Relaxed structures from a DFT study of interstitial Be at the threading mixed (a+c) dislocation in GaN (P63mc)

They can include metastable forms and reference structures, such as a clean host or a free molecule. Learned potentials proposed many of the starting structures, and made any amorphous part.

The defect in the dipole's cell (BeGa336N336, charge -1, net moment 1 μB), relaxed in r2SCAN:
673
Lattice="19.2073 -19.3712 2.4399 18.9034 19.3712 -3.2153 0 0 10.3674" pbc="T T T"
N 13.836 11.993 -1.993
N 21.737 9.212 -1.758
N 17.026 11.967 -1.763
N 23.37 11.992 -1.768
N 20.219 11.974 -1.703
N 15.638 14.803 -1.636
N 18.815 14.755 -1.569
N 21.974 14.759 -1.588
Ga 28.053 7.449 -1.53
Ga 13.733 10.116 -1.441
Ga 26.468 10.162 -1.374
N 20.663 17.536 -1.374
N 17.49 17.562 -1.354
Ga 15.321 7.272 -1.331
Ga 26.622 4.719 -1.175
Ga 24.925 7.424 -1.217
Ga 16.937 10.097 -1.197
Ga 23.324 10.156 -1.165
Ga 15.431 12.919 -1.152
Ga 24.966 12.916 -1.166
Ga 18.567 7.34 -1.115
Ga 21.77 7.387 -1.084
Ga 20.147 10.125 -1.107
Ga 23.502 4.657 -0.976
Ga 18.633 12.888 -1.043
Ga 21.814 12.905 -1.045
Ga 28.584 2.087 -0.886
Ga 20.331 4.612 -0.928
Ga 17.253 15.682 -0.878
Ga 20.42 15.671 -0.872
Ga 25.414 1.944 -0.783
Ga 19.118 1.827 -0.654
Ga 22.269 1.875 -0.691
Ga 19.111 18.448 -0.65
Ga 35.342 0.956 -0.597
Ga 32.197 1.225 -0.647
N 32.579 4.779 -0.39
N 7.09 4.65 -0.261
Ga 12.845 0.542 -0.127
Ga 34.169 3.763 -0.122
N 10.366 4.582 -0.086
Ga 9.887 0.847 0.046
N 8.872 7.405 -0.04
Ga 3.583 0.923 0.084
Ga 6.743 0.918 0.063
N 29.559 4.803 0.229
N 10.54 10.205 0.154
Ga 16.773 -3.798 0.293
Ga 5.455 3.703 0.283
N 12.135 7.316 0.271
Ga 8.663 3.673 0.353
N 13.747 4.395 0.445
N 27.99 7.474 0.41
Ga 7.219 6.481 0.468
N 13.772 10.131 0.526
Ga 11.936 3.579 0.582
N 15.351 7.259 0.64
N 26.422 10.186 0.57
N 12.204 -4.773 0.721
N 31.675 -4.478 0.745
Ga 31.193 4.083 0.689
Ga 10.436 6.422 0.674
N 24.901 7.422 0.728
Ga 15.398 -6.591 0.817
N 26.594 4.697 0.767
N 18.581 7.322 0.847
N 16.952 10.102 0.766
N 20.142 10.129 0.848
N 23.299 10.167 0.785
N 15.434 12.945 0.812
N 24.92 12.949 0.782
N 10.655 -7.439 0.879
N 17.123 4.496 0.93
Ga 29.615 6.604 0.859
N 21.768 7.376 0.869
Ga 12.105 9.204 0.938
N 18.622 12.909 0.915
N 21.786 12.928 0.907
Ga 31.442 -6.423 0.992
N 20.352 4.581 1.03
N 23.509 4.634 0.974
Ga 28.033 9.273 1.05
N 33.516 -1.705 1.089
N 28.634 2.013 1.067
Ga 13.687 6.287 1.065
N 17.238 15.721 1.077
N 20.389 15.707 1.082
N 7.571 -7.387 1.241
Ga 13.845 -4.059 1.177
N 25.445 1.905 1.173
Ga 12.285 -6.585 1.328
N 9.24 -4.666 1.274
N 30.294 -0.546 1.301
N 32.237 1.308 1.297
N 15.989 1.648 1.338
N 19.141 1.784 1.303
N 22.294 1.845 1.264
Ga 28.2 3.841 1.349
Ga 26.512 6.534 1.285
Ga 15.313 9.146 1.266
Ga 24.898 9.248 1.34
Ga 13.752 12.012 1.252
N 19.08 18.493 1.303
N 27.256 -0.78 1.414
N 35.366 1.013 1.363
Ga 16.969 6.386 1.429
Ga 10.706 -9.243 1.49
N 6.189 -4.607 1.518
Ga 33.311 -3.603 1.515
N 29.108 -3.419 1.54
N 24.165 -0.903 1.513
Ga 23.379 6.484 1.502
Ga 18.542 9.186 1.452
Ga 21.741 9.221 1.474
Ga 16.989 11.961 1.457
Ga 20.2 11.968 1.526
Ga 23.371 11.989 1.466
N 11.203 -1.983 1.565
N 21.03 -0.956 1.598
Ga 15.57 3.523 1.571
Ga 25.124 3.753 1.624
Ga 20.201 6.446 1.552
Ga 21.954 14.745 1.644
Ga 15.585 14.781 1.619
N 8.071 -1.846 1.7
N 14.747 -1.362 1.69
N 17.87 -1.05 1.691
Ga 18.797 3.652 1.727
Ga 21.986 3.704 1.731
Ga 18.786 14.738 1.659
Ga 9.181 -6.505 1.783
Be 30.547 -3.972 1.792
N 26.097 -3.649 1.792
N 4.92 -1.828 1.793
Ga 35.16 -0.87 1.819
N 12.823 0.574 1.803
N 34.146 3.849 1.813
Ga 10.841 -3.822 1.852
N 22.956 -3.702 1.852
Ga 32.106 -0.627 1.868
Ga 27.102 1.08 1.869
Ga 30.345 1.437 1.935
Ga 17.471 17.529 1.87
Ga 20.637 17.514 1.854
N 19.831 -3.746 1.971
N 3.61 0.946 2.039
N 6.768 0.945 2.017
N 9.9 0.888 1.997
Ga 20.774 0.916 2.027
Ga 23.929 0.966 1.956
N 23.079 -14.722 2.138
N 21.608 -6.491 2.14
N 24.8 -6.461 2.094
Ga 28.91 -1.586 2.079
Ga 17.645 0.837 2.078
Ga 33.844 1.992 2.128
N 19.907 -14.727 2.203
N 23.268 -9.229 2.234
N 28.061 -6.39 2.229
N 16.75 -3.881 2.228
Ga 7.789 -3.705 2.15
Ga 25.799 -1.768 2.21
Ga 14.645 0.583 2.24
N 5.481 3.726 2.241
N 21.634 -11.984 2.266
N 24.835 -11.963 2.255
N 20.091 -9.254 2.338
N 26.494 -9.192 2.304
N 18.465 -6.542 2.343
Ga 4.668 -3.689 2.29
Ga 22.66 -1.832 2.294
N 8.693 3.706 2.315
N 16.786 -14.67 2.386
N 18.478 -11.977 2.426
Ga 19.517 -1.881 2.392
Ga 12.873 -1.394 2.401
Ga 9.713 -0.997 2.396
N 7.243 6.498 2.429
Ga 27.765 -4.479 2.516
Ga 16.371 -2.035 2.511
Ga 3.371 -0.92 2.53
Ga 6.538 -0.925 2.476
N 11.963 3.603 2.538
N 31.074 3.77 2.5
Ga 19.621 -18.455 2.566
N 16.94 -9.262 2.604
Ga 21.444 -4.624 2.628
Ga 24.583 -4.58 2.55
N 10.47 6.437 2.64
Ga 21.485 -15.684 2.743
N 15.344 -11.941 2.743
Ga 11.563 1.707 2.726
Ga 8.391 1.826 2.745
Ga 5.224 1.857 2.737
Ga 23.231 -7.37 2.793
Ga 26.452 -7.305 2.838
N 15.34 -6.563 2.756
Ga 18.364 -4.687 2.824
Ga 2.056 1.847 2.764
N 29.554 6.543 2.796
Ga 18.342 -15.686 2.851
Ga 20.068 -12.924 2.942
Ga 23.231 -12.902 2.857
Ga 21.699 -10.154 2.921
Ga 24.882 -10.113 2.898
Ga 20.081 -7.415 2.918
N 31.436 -6.402 2.927
Ga 32.681 4.678 2.857
N 12.134 9.195 2.913
N 13.795 -9.243 3
N 13.725 -3.776 2.994
Ga 7.109 4.626 2.961
N 13.743 6.294 3.044
N 27.984 9.244 2.99
Ga 18.554 -10.171 3.104
Ga 28.095 -10.098 3.057
Ga 10.366 4.541 3.126
Ga 16.943 -12.899 3.173
N 12.214 -11.897 3.184
Ga 16.967 -7.446 3.215
Ga 29.746 -7.27 3.221
N 26.458 6.493 3.228
Ga 8.861 7.4 3.177
N 15.354 9.135 3.236
N 13.813 11.981 3.223
N 12.223 -6.527 3.267
Ga 15.311 -4.726 3.313
N 28.102 3.75 3.287
N 24.871 9.233 3.286
Ga 15.42 -10.15 3.436
N 10.649 -9.207 3.431
N 33.324 -3.518 3.448
N 16.998 6.366 3.394
N 18.561 9.18 3.412
N 21.737 9.211 3.426
Ga 10.51 10.228 3.362
N 17.025 11.966 3.42
N 23.37 11.992 3.415
N 15.536 3.52 3.521
Ga 29.705 4.743 3.475
N 20.194 6.423 3.508
N 23.347 6.454 3.451
Ga 12.087 7.304 3.479
N 20.219 11.974 3.482
Ga 13.84 -12.809 3.583
N 25.061 3.703 3.569
N 15.662 14.812 3.575
N 18.826 14.756 3.617
N 21.978 14.759 3.596
Ga 13.845 -7.45 3.66
N 9.121 -6.462 3.726
N 18.764 3.619 3.686
N 21.939 3.662 3.684
Ga 13.772 4.42 3.675
Ga 28.053 7.447 3.654
Ga 13.729 10.116 3.739
N 10.744 -3.737 3.786
N 35.149 -0.816 3.773
N 32.107 -0.618 3.807
N 27.041 1.023 3.823
Ga 26.469 10.161 3.81
N 20.665 17.537 3.81
N 17.495 17.564 3.83
Ga 12.276 -10.113 3.858
Ga 31.555 -4.32 3.938
N 23.868 0.914 3.911
N 30.282 1.329 3.87
Ga 15.321 7.271 3.852
Ga 12.357 -4.728 3.968
N 28.863 -1.659 4.022
N 17.597 0.792 4.028
N 20.721 0.866 3.979
Ga 26.623 4.717 4.009
Ga 24.926 7.424 3.966
Ga 16.934 10.098 3.984
Ga 23.324 10.156 4.019
Ga 15.419 12.925 4.014
Ga 24.966 12.916 4.018
Ga 10.722 -7.419 4.124
N 7.722 -3.654 4.096
N 33.845 2.07 4.078
Ga 17.087 4.548 4.144
Ga 18.567 7.339 4.069
Ga 21.771 7.386 4.1
Ga 20.146 10.125 4.076
Ga 18.629 12.889 4.139
Ga 21.814 12.904 4.138
N 4.618 -3.647 4.239
N 22.602 -1.886 4.246
N 25.747 -1.826 4.161
N 14.606 0.552 4.173
Ga 23.504 4.655 4.208
N 19.462 -1.939 4.346
Ga 33.515 -1.752 4.33
N 12.819 -1.322 4.336
Ga 28.585 2.08 4.301
Ga 20.332 4.611 4.255
Ga 17.256 15.683 4.303
Ga 20.424 15.671 4.313
N 6.482 -0.877 4.431
N 9.655 -0.944 4.355
Ga 25.419 1.936 4.401
N 19.646 -18.424 4.522
Ga 7.597 -7.388 4.483
Ga 9.271 -4.692 4.518
N 24.542 -4.627 4.503
N 27.74 -4.553 4.473
N 16.366 -2.117 4.46
N 3.326 -0.877 4.484
Ga 32.199 1.223 4.544
Ga 19.119 1.826 4.53
Ga 22.271 1.874 4.493
Ga 19.111 18.448 4.533
N 21.384 -4.672 4.577
Ga 30.292 -0.546 4.551
Ga 35.35 0.964 4.59
Ga 15.972 1.722 4.561
N 21.505 -15.661 4.697
N 23.202 -7.392 4.748
Ga 24.155 -0.874 4.747
Ga 27.26 -0.758 4.659
N 11.501 1.792 4.683
N 2.013 1.889 4.718
N 5.183 1.898 4.692
N 8.354 1.875 4.702
N 18.351 -15.652 4.8
N 23.241 -12.889 4.811
N 26.444 -7.338 4.804
N 18.28 -4.749 4.767
Ga 6.183 -4.622 4.755
Ga 11.151 -2.071 4.799
Ga 21.013 -0.919 4.827
N 32.576 4.777 4.793
N 20.061 -12.908 4.891
N 21.682 -10.155 4.872
N 24.886 -10.117 4.856
N 20.03 -7.439 4.865
Ga 29.255 -3.429 4.936
Ga 8.041 -1.879 4.928
Ga 14.722 -1.282 4.928
Ga 17.854 -0.99 4.914
N 7.092 4.651 4.923
N 18.517 -10.172 5.049
N 28.125 -10.097 5.024
Ga 26.106 -3.616 5.024
Ga 4.893 -1.85 5.022
N 16.915 -12.874 5.115
Ga 22.945 -3.672 5.082
Ga 12.846 0.542 5.057
Ga 34.168 3.764 5.062
N 10.367 4.583 5.098
N 8.875 7.41 5.145
N 16.894 -7.479 5.158
N 29.765 -7.258 5.194
N 15.188 -4.819 5.249
Ga 19.823 -3.709 5.205
Ga 9.887 0.847 5.23
Ga 6.745 0.919 5.247
Ga 18.099 -17.516 5.273
Ga 24.789 -6.424 5.319
Ga 3.584 0.923 5.268
N 10.55 10.225 5.338
Ga 19.958 -14.761 5.437
Ga 23.114 -14.747 5.367
N 15.363 -10.167 5.377
Ga 21.61 -6.463 5.371
Ga 28.039 -6.363 5.448
N 29.56 4.803 5.413
N 13.774 -12.847 5.522
Ga 21.665 -11.992 5.499
Ga 24.845 -11.967 5.48
Ga 23.276 -9.213 5.464
Ga 26.481 -9.175 5.526
Ga 16.774 -3.799 5.476
Ga 5.456 3.704 5.467
Ga 8.664 3.673 5.537
N 12.135 7.321 5.456
Ga 16.86 -14.722 5.627
Ga 20.119 -9.244 5.574
N 13.768 -7.485 5.6
Ga 18.488 -6.514 5.583
N 13.747 4.397 5.629
N 27.99 7.474 5.594
Ga 18.529 -11.996 5.665
Ga 7.221 6.484 5.652
N 13.764 10.141 5.711
N 12.213 -10.14 5.797
Ga 16.988 -9.273 5.846
N 31.84 -4.546 5.768
Ga 11.936 3.58 5.766
N 15.349 7.264 5.824
N 26.422 10.186 5.754
N 12.205 -4.773 5.905
Ga 31.192 4.078 5.877
Ga 10.437 6.424 5.858
N 24.9 7.423 5.912
N 16.95 10.105 5.949
Ga 15.409 -11.98 5.984
Ga 15.398 -6.591 6.001
N 26.593 4.699 5.95
Ga 29.616 6.604 6.043
N 18.58 7.323 6.03
N 20.14 10.131 6.032
N 23.298 10.168 5.968
N 15.436 12.945 5.983
N 24.919 12.949 5.966
N 10.655 -7.439 6.063
N 17.123 4.498 6.113
N 21.767 7.377 6.053
Ga 12.101 9.208 6.124
N 18.619 12.911 6.099
N 21.784 12.929 6.091
Ga 13.852 -9.275 6.244
Ga 31.435 -6.307 6.18
N 20.352 4.582 6.214
N 23.508 4.636 6.157
Ga 13.686 6.289 6.249
Ga 28.033 9.273 6.234
N 33.517 -1.718 6.291
N 28.63 2.019 6.251
N 17.214 15.723 6.262
N 20.379 15.707 6.267
Ga 12.283 -11.939 6.427
N 7.571 -7.388 6.425
Ga 13.845 -4.059 6.36
N 22.293 1.845 6.448
N 25.441 1.91 6.355
Ga 15.312 9.151 6.449
Ga 13.766 12.012 6.409
Ga 12.286 -6.585 6.512
N 9.241 -4.667 6.457
N 30.285 -0.528 6.477
N 35.367 1.01 6.549
N 32.237 1.309 6.484
N 15.989 1.649 6.522
N 19.14 1.784 6.487
Ga 28.199 3.844 6.532
Ga 26.512 6.536 6.469
Ga 24.897 9.249 6.524
N 19.071 18.491 6.487
N 27.25 -0.768 6.595
Ga 16.968 6.389 6.613
Ga 18.54 9.187 6.635
Ga 16.988 11.962 6.638
Ga 23.37 11.99 6.65
Ga 10.706 -9.243 6.674
N 6.191 -4.607 6.702
Ga 33.234 -3.636 6.667
N 11.203 -1.984 6.748
N 24.163 -0.902 6.698
Ga 20.201 6.447 6.735
Ga 23.378 6.486 6.685
Ga 21.74 9.223 6.657
Ga 20.199 11.97 6.708
N 29.11 -3.418 6.831
N 21.028 -0.955 6.782
Ga 15.57 3.524 6.755
Ga 25.122 3.756 6.806
Ga 18.772 14.739 6.841
Ga 21.948 14.746 6.827
Ga 15.562 14.775 6.766
N 8.072 -1.846 6.884
N 14.747 -1.362 6.873
N 17.869 -1.05 6.874
Ga 18.796 3.653 6.911
Ga 21.985 3.705 6.914
Ga 9.182 -6.505 6.967
Ga 10.842 -3.822 7.036
N 22.948 -3.703 7.035
N 26.076 -3.652 6.973
N 4.921 -1.828 6.977
Ga 35.156 -0.878 7.001
Ga 32.093 -0.643 7.041
N 12.823 0.574 6.986
Ga 27.098 1.082 7.048
N 34.147 3.849 6.997
Ga 20.632 17.515 7.037
Ga 23.928 0.966 7.138
Ga 30.338 1.423 7.113
Ga 17.46 17.53 7.054
N 18.061 -17.462 7.227
N 19.828 -3.746 7.154
Ga 28.917 -1.607 7.242
N 3.611 0.946 7.223
N 6.769 0.945 7.201
N 9.9 0.888 7.181
Ga 20.774 0.917 7.21
N 23.08 -14.722 7.322
N 21.606 -6.492 7.324
N 24.798 -6.463 7.279
Ga 7.789 -3.705 7.334
Ga 17.644 0.837 7.261
Ga 33.843 1.991 7.309
N 19.908 -14.725 7.387
N 21.635 -11.984 7.45
N 24.836 -11.964 7.438
N 23.268 -9.23 7.418
N 28.059 -6.411 7.415
N 16.749 -3.88 7.412
Ga 25.804 -1.772 7.385
Ga 14.645 0.583 7.424
N 5.481 3.726 7.425
N 20.091 -9.254 7.522
N 26.493 -9.194 7.488
N 18.465 -6.542 7.527
Ga 4.669 -3.689 7.474
Ga 22.659 -1.833 7.476
N 8.694 3.707 7.499
N 16.787 -14.669 7.57
N 18.478 -11.977 7.61
Ga 19.516 -1.881 7.576
Ga 12.873 -1.394 7.585
Ga 9.713 -0.997 7.58
N 7.243 6.498 7.612
Ga 19.624 -18.454 7.75
Ga 24.575 -4.582 7.731
Ga 27.782 -4.486 7.66
Ga 16.371 -2.035 7.695
Ga 3.372 -0.92 7.714
Ga 6.538 -0.925 7.66
N 11.964 3.603 7.721
N 31.076 3.778 7.688
N 16.94 -9.262 7.787
Ga 21.44 -4.625 7.811
N 10.471 6.438 7.824
Ga 21.486 -15.683 7.927
N 15.343 -11.942 7.926
N 15.339 -6.563 7.939
Ga 11.563 1.707 7.909
Ga 2.056 1.847 7.948
Ga 8.392 1.826 7.929
Ga 5.224 1.857 7.921
Ga 18.344 -15.684 8.035
Ga 23.232 -12.903 8.041
Ga 23.229 -7.371 7.976
Ga 26.448 -7.307 8.022
Ga 18.363 -4.688 8.008
Ga 32.683 4.681 8.04
N 29.554 6.546 7.98
Ga 20.068 -12.923 8.126
Ga 21.699 -10.155 8.104
Ga 24.882 -10.115 8.081
Ga 20.081 -7.416 8.101
Ga 7.108 4.626 8.144
N 12.135 9.2 8.098
Ga 28.099 -10.089 8.236
N 13.794 -9.243 8.183
N 31.429 -6.306 8.172
N 13.724 -3.776 8.178
N 13.744 6.296 8.227
N 27.983 9.246 8.174
Ga 18.554 -10.171 8.288
Ga 10.366 4.542 8.31
Ga 16.943 -12.898 8.357
N 12.214 -11.897 8.367
Ga 16.966 -7.446 8.399
Ga 29.727 -7.245 8.389
N 26.457 6.495 8.412
Ga 8.86 7.397 8.36
N 15.354 9.139 8.418
N 12.222 -6.526 8.451
Ga 15.31 -4.726 8.497
N 28.102 3.756 8.47
N 24.871 9.234 8.469
Ga 10.501 10.218 8.548
Ga 15.419 -10.151 8.62
N 10.649 -9.207 8.615
N 33.205 -3.574 8.648
N 16.997 6.368 8.577
N 23.346 6.456 8.634
N 18.561 9.181 8.594
N 15.536 3.521 8.704
Ga 29.705 4.747 8.658
N 20.194 6.423 8.691
Ga 12.089 7.304 8.664
Ga 13.839 -12.81 8.766
Ga 13.845 -7.45 8.844
N 25.059 3.707 8.752
N 9.12 -6.461 8.91
N 18.763 3.62 8.87
N 21.938 3.664 8.867
Ga 13.772 4.421 8.859
Ga 12.276 -10.112 9.041
N 10.743 -3.736 8.97
N 35.128 -0.834 8.955
N 32.089 -0.619 8.983
N 27.034 1.038 9.006
Ga 31.506 -4.453 9.091
N 23.865 0.917 9.094
N 30.281 1.337 9.055
Ga 12.356 -4.728 9.152
N 28.84 -1.602 9.194
N 17.596 0.793 9.211
N 20.72 0.867 9.163
Ga 10.722 -7.419 9.308
N 7.721 -3.654 9.279
N 25.74 -1.822 9.345
N 33.843 2.068 9.26
Ga 17.086 4.549 9.328
N 4.614 -3.647 9.424
N 22.598 -1.886 9.429
N 14.606 0.552 9.356
N 19.46 -1.938 9.529
Ga 33.481 -1.766 9.5
N 12.818 -1.322 9.52
N 9.654 -0.945 9.539
N 27.683 -4.572 9.629
N 16.365 -2.116 9.644
N 6.481 -0.877 9.615
N 19.647 -18.424 9.706
Ga 7.597 -7.388 9.667
Ga 9.27 -4.692 9.702
N 24.524 -4.629 9.688
N 3.323 -0.877 9.668
Ga 30.287 -0.531 9.74
Ga 15.971 1.723 9.745
N 21.378 -4.673 9.76
Ga 27.236 -0.733 9.84
N 21.505 -15.661 9.88
N 23.199 -7.394 9.932
Ga 6.181 -4.622 9.939
Ga 24.147 -0.871 9.928
N 11.5 1.791 9.866
N 2.011 1.888 9.902
N 5.181 1.897 9.875
N 8.353 1.874 9.885
N 18.351 -15.653 9.985
N 23.24 -12.889 9.995
N 24.884 -10.118 10.04
N 20.029 -7.44 10.049
N 26.44 -7.342 9.989
N 18.278 -4.749 9.951
Ga 29.127 -3.372 9.956
Ga 11.151 -2.071 9.983
Ga 21.01 -0.918 10.01
N 20.061 -12.909 10.075
N 21.681 -10.156 10.055
Ga 8.04 -1.879 10.111
Ga 14.721 -1.282 10.112
Ga 17.853 -0.99 10.098
N 18.517 -10.172 10.233
N 28.124 -10.098 10.204
Ga 26.077 -3.615 10.201
Ga 4.89 -1.85 10.206
N 16.915 -12.874 10.299
N 16.894 -7.479 10.341
Ga 22.934 -3.671 10.266
N 29.761 -7.262 10.37
N 15.187 -4.819 10.433
Ga 19.819 -3.708 10.389
Ga 18.099 -17.517 10.457
Ga 24.784 -6.427 10.502
Ga 19.958 -14.762 10.621
Ga 23.113 -14.748 10.551
N 15.363 -10.166 10.56
Ga 23.275 -9.214 10.647
Ga 21.608 -6.464 10.555
Ga 28.024 -6.36 10.631
N 13.775 -12.844 10.705
Ga 21.664 -11.993 10.683
Ga 24.845 -11.969 10.664
Ga 26.479 -9.178 10.709
Ga 16.86 -14.722 10.81
Ga 18.53 -11.996 10.849
Ga 20.118 -9.244 10.758
N 13.768 -7.485 10.783
Ga 18.487 -6.514 10.767
N 12.213 -10.139 10.98
Ga 16.988 -9.273 11.029
Ga 15.41 -11.979 11.168
Ga 13.852 -9.275 11.427
Ga 12.283 -11.938 11.61
N 18.055 -17.467 12.411
